Calculated properties

r2SCAN run on Ru₂SiGe (space group R-3m), (2+2) SL finished: density = 9.649 g/cm³, mean distance to the nearest neighbour = 2.520 Å, lattice constant a = 4.183 Å, lattice constant c = 20.63 Å, mean distance from Si to its 8 nearest neighbours = 2.551 Å, mean distance from Ge to its 8 nearest neighbours = 2.585 Å
LDA run on VMoGe₄ (space group Cmmm), (1+1) SL finished: volume = 14.3 Å³ per atom
PET-MAD-S 1.6 (machine-learned potential) run on Hf4InGaC2 (space group R-3m), 2 + 2 superlattice finished: volume = 16.8 Å³ per atom
PBEsol run on Mn₂FeAl (space group P4/mmm) finished: longitudinal speed of sound in a polycrystal = 6.814 km/s, transverse speed of sound in a polycrystal = 3.791 km/s, elastic Debye temperature = 556.0 K
PBEsol run on LiMgIr₄Sn₄ (space group P2₁/m), (2+2) SL finished: computed band gap = 0.00 eV
LDA+SOC run on SnAt₂, sheet, 180°-twisted bilayer, At-on-Sn stacking finished: ionization potential = 5.00 eV
LDA run on chalcopyrite MgSiSb₂ finished: mean electron mass = 0.08 electron masses
PBEsol+DMFT run on epsilon-Fe₃C finished: largest lasting moment of a d shell in the paramagnet = 1.101 μB, largest instantaneous moment of a d shell = 2.050 μB, mass enhancement of the quasiparticles = 2.581
LDA (VWN) run on Rh₃Fe (space group P6₃/mmc) finished: net moment = 0.75 μB per atom
MACE-MPA-0 (machine-learned potential) run on TaNbAu₆Zn₄ (space group P4/mmm), (2+2) SL finished: volume = 16.6 Å³ per atom
r2SCAN+D3(BJ) run on MnCrS4 (space group P-6m2), 1 + 1 superlattice finished: computed band gap = 0.00 eV
HSE06 run on MgAl₂Se₄ (space group P-42m) finished: mean electron mass = 0.22 electron masses